Simulation summary

| Crystal | System | Method | Remark | Result |
|---|---|---|---|---|
| Zr:HfO2 (monoclinic P21/c, 50% cation substitution, adjacent cation planes ⊥ polar-phase a axis filled in sequence) | stress-free, Hf16Zr16O64 cell | r²SCAN+rVV10 | - | Zr effective coordination number 6.7; average bond distance of Zr to its bonded neighbors 2.140 Å; Hf effective coordination number 6.7; average bond distance of Hf to its bonded neighbors 2.129 Å; O effective coordination number 3.4; average bond distance of O to its bonded neighbors 2.135 Å |
| adsorbate-free In2O3(111) (bixbyite) | ligand transfer O* + TiF4 → O-TiF3* + F*, which hands F to a top In atom (originally bonded to 5 O), 1.78 nm² cell | r²SCAN+rVV10 | the ligand ends on another atom | ΔE_ZPE for the reaction, from isolated reactants to product 0.01 eV |
| HfF4(100) slab | reaction Hf(CH3COO)2* + 2 F* → Hf vacancy + HfF2(CH3COO)2(g) at a top Hf atom (originally bonded to 6 F), 1.52 nm² cell | ωB97M-V//r²SCAN+rVV10 | not checked against measurements | ΔE_des of the etch product 5.15 eV |
| COOH* dissociation to CO2* + H* at the (0001) surface of cobalt | - | RPBE//rev-vdW-DF2 | not checked against measurements | ΔrE for separately adsorbed species -0.69 eV |
| O-covered Ir(111) (0.25 ML, fcc sites, 2×2) | surface Ir atom (bonded to 9 Ir, and to Si of the adsorbate; 1.2 Å below the adsorbate-free surface's top heavy atom) beside intact adsorbed SiF2, coverage 0.98 per nm² | r²SCAN ΔSCF on r²SCAN+rVV10 geometries | its lab check passed, but had no case like this; a bond of the surface opens | binding energy Eb of the iridium 4f7/2 level with respect to the Fermi energy after calibration to one experimental line 60.26 eV; Ir 4f7/2 binding energy shift relative to the substrate peak -0.54 eV; initial-state contribution to the substrate-referenced iridium 4f7/2 binding-energy shift -0.73 eV; final-state contribution to the Ir 4f7/2 core-level shift relative to the substrate peak 0.19 eV |
| amorphous Al2O3 with 7.2 OH/nm² | reaction WF6 → WF5* + F* at a full inhibitor layer of aniline (bound by aniline + OH* → C6H6N* + H2O; 4.5 per nm²), less one molecule per cell,, 1.11 nm² cell | HSE06-D3(BJ)//r²SCAN+rVV10 | not checked against measurements; one patch of a glass that a learned potential made; the slab has a lower form | reaction energy with the products still adsorbed, referenced to the separated reactants -0.33 eV |
| amorphous indium-zinc oxide (1:3 In:Zn) | O atom (bonded to 2 In and 2 Zn; 3.14 Å from the defect) at interstitial H (charge +1; as a hydroxyl; nearest metals Zn at 2.5 Å, Zn at 2.5 Å, Zn at 2.6 Å, Zn at 2.6 Å and Zn at 2.6 Å) | r²SCAN | not checked against measurements; a learned potential made the glass; includes a lasting rearrangement of the glass; without the cell's charged background, about 0.2 eV higher per unit of positive charge; with the core hole its sign may differ | ΔEB(O 1s, initial state) with respect to the pristine-film O average 0.47 eV; ΔEB(O 1s, initial state) with respect to the same site in the defect-free cell -0.01 eV |
| Pca2_1 HfO2:(Al,Sc) with 6.25% Al and 6.25% Sc on the cation sublattice and 3.12% charge-compensating V_O on the O sublattice | stress-free, one quasi-random Hf28Al2Sc2O62 cell | r²SCAN | not checked against measurements | cell length a 5.208 Å; lattice constant b 5.031 Å; lattice parameter c 5.054 Å |
| oxygen vacancy near the interface between a HfO2/SiO2 stack and Si0.75Ge0.25(001) strained to the silicon lattice | 0.7 Å into the amorphous SiO2 from interface 1, the upper (001) face of Si0.75Ge0.25 against SiO2, total charge +1, reaction: among the atoms of Si-H-Si, a step that breaks Si-H and forms Si-Si and O-H | r²SCAN + transition-state theory with a kT/h prefactor | one path at one site in one model; a more direct path may be much lower; not checked against measurements | log10(kf/s⁻¹) with zero-point energy correction at 125 °C -15.6; log10(kf/s⁻¹) with zero-point energy correction at 400 °C -3.7 |
| α-cristobalite SiO2 cut along the (101) plane and hydroxylated to 4.9 Q³ Si–OH groups per nm² | etch step (*O)2Si(OH)2 + H2O(g) + NH3(g) → (*O)Si(OH)3 + *OH + NH3(g) (H2O breaking the Si-O back bond, with NH3 as the proton's relay; once the site has reacted with 1 H2O), 1.63 nm² cell | HSE06-D3(BJ)//r²SCAN+rVV10 with a CCSD(T) cluster correction | not checked against measurements | co-adsorption energy of the two reactant molecules (negative if bound) -1.27 eV; energy of the separated products relative to the separated reactants -0.05 eV; reaction energy ΔEr (free reactants to adsorbed products, desorption excluded) -0.72 eV |
| CH3C(O)CHC(CH2)O adsorbed on θ-CuAl2(001) with Al termination | - | RPBE//rev-vdW-DF2 | the same calculation in rev-vdW-DF2 missed its lab check | formation energy (gas-phase references: CH4, H2O, H2) 4.76 eV |
| hydrogen-covered AlN(0001) | reaction GaCH3(g) + H* → GaH(CH3)* (insertion in a surface bond) at a surface Al atom, H on three top atoms in four, 1.00 nm² cell | HSE06-D3(BJ)//r²SCAN+rVV10 | not checked against measurements; other bonds change too; the saddle may be that of another motion | reverse barrier 1.44 eV |
| Rh(CH3)(CO)2* + H* -> Rh(CO)2* + CH4* on Rh (111) | - | optB88-vdW//rev-vdW-DF2 | this method puts whole depositions too far uphill | ΔrE for separately adsorbed species -0.15 eV |
| one Mo atom on free-standing monolayer 1H-MoSe2 with two Se vacancies, one in each face and as close as they can be | - | RPBE on r²SCAN+rVV10 geometries | not checked against measurements; leaving the opening costs more | energy barrier for passing through the monolayer from the landing site 1.78 eV |
| Ga_Al at the 180° (10-10) domain wall in wurtzite AlN | the zigzag inversion boundary IDB*, charge 0, one defect per 93 Å² of wall | r²SCAN+rVV10 | not checked against measurements | Eb to the domain wall (positive if attractive) 0.001 eV; magnitude of the defect energy difference between the two domains 0.000 eV |
| an isolated pair of neutral Be and Rh atoms | lowest electronic state found, relative to the separate atoms | scalar-relativistic CCSD(T) | not checked against measurements | interaction energy ΔE_int at 0.4 Å 730.6 eV; interaction energy ΔE_int at 0.45 Å 524.5 eV; interaction energy ΔE_int at 0.5 Å 385.9 eV; interaction energy ΔE_int at 0.6 Å 221.1 eV; interaction energy ΔE_int at 0.7 Å 131.2 eV; interaction energy ΔE_int at 0.8 Å 78.01 eV |
| N(CH3)3 on Mo(110) | - | rev-vdW-DF2 | - | ΔZPE of adsorption 0.04 eV; net QTAIM charge on the adsorbate -0.03 e; ΔΦ upon adsorption (1 adsorbate per 1.12 nm²) -0.97 eV; highest harmonic wavenumber of the adsorbate 3006 cm^-1 |
| amorphous In-Ga-Zn oxide (In:Ga:Zn = 1:1:4) | O atom (neighbours Zn at 1.91 Å (which has 3 O), Zn at 1.96 Å (4 O), Zn at 1.98 Å (4 O), Zn at 2.02 Å (4 O); 2.9 Å from the defect) at an O vacancy (charge +2; the missing O was bonded to 1 In, 1 Ga and 1 Zn; nearest metals In at 2.2 Å, Zn at 2.3 Å, Ga at 2.8 Å, Zn at 3.1 Å and Zn at 3.4 Å) | HSE06 ΔSCF on r²SCAN geometries | not checked against measurements; a learned potential made the glass; without the cell's charged background, about 0.2 eV higher per unit of positive charge | O 1s XPS binding energy shift vs. the mean over O atoms in the defect-free film 0.93 eV |
| Si(100)-(2×1), with one H on each dimer atom | reaction Mo(C6H6)2 → Mo(C6H6)* + C6H6, 1.18 nm² cell | HSE06-D3(BJ)//r²SCAN+rVV10 | r2SCAN+rVV10 missed its lab check on barriers; a lower path may exist; a structure isn't fully relaxed; other bonds change too; the saddle covers only part of the step | ΔE‡ relative to the separated reactants 1.12 eV |
| one Hf atom on a substrate-free 1T-HfS2 single layer with an isolated S vacancy in the upper atomic plane of S | where it lands from below | r²SCAN+rVV10 | - | Bader charge on the Hf atom 1.17 e; m_Hirshfeld(Hf) 0.00 μ_B; total spin moment M_tot 0 μ_B; r_min(Hf–S) 2.39 Å; closest Hf-Hf contact 3.02 Å |
| amorphous indium-zinc oxide (2:1 In:Zn) | O atom (bonded to 2 In and 2 Zn; 3.09 Å from the defect) at interstitial H (charge +1; as a hydroxyl; nearest metals In at 2.6 Å, In at 2.6 Å, Zn at 2.7 Å, Zn at 2.8 Å and Zn at 3.0 Å) | HSE06 on r²SCAN geometries | such values missed their lab check; a learned potential made the glass; includes a lasting rearrangement of the glass | C_Q(¹⁷O) 2.82 MHz |
| wurtzite ZnO with Mg on 16.7% of the cation sites | (0001) film at +3% biaxial strain, one quasi-random Zn40Mg8O48 cell, uniform polarization reversal through the layered hexagonal structure | HSE06 on r²SCAN+rVV10 geometries | - | calculated VBM–CBM gap (at the transition state) 3.27 eV |
| clean Si(001)-2×1 with one C atom at the nearest top-layer site of the same type, not bonded to the site | reaction SiH4(g) → SiH3* + H* (dissociative adsorption) at the two atoms of one dimer (bare Si and bare Si), 2.36 nm² cell | transition-state theory on r²SCAN+rVV10 | this method missed its lab check on barriers | log₁₀ of the rate of crossing the barrier from the gas, per free site, in s⁻¹, at p = 1 Torr and T = 400 °C 3.9; log₁₀ of the rate of crossing the barrier from the gas, per free site, in s⁻¹, at p = 1 Torr and T = 600 °C 3.7; log₁₀ of the rate of crossing the barrier from the gas, per free site, in s⁻¹, at p = 1 Torr and T = 800 °C 3.6; log₁₀ of the rate of crossing the barrier from the gas, per free site, in s⁻¹, at p = 1 Torr and T = 1000 °C 3.6; log10(k/s⁻¹) from the adsorbed state at 400 °C 10.7; log10(k/s⁻¹) from the adsorbed state at 600 °C 10.9 |
| initially bare wurtzite ZnO(10-10) with 6.0 O/nm² each replaced by 2 Cl | 1.34 nm² cell | r²SCAN+rVV10 | from a provisional projection | average ICOHP of the Cl-Zn bonds for added Cl coordinated to 2 Zn -1.78 eV; average covalent bond order ICOBI between Cl and Zn for newly added Cl bonded to 2 Zn 0.26 |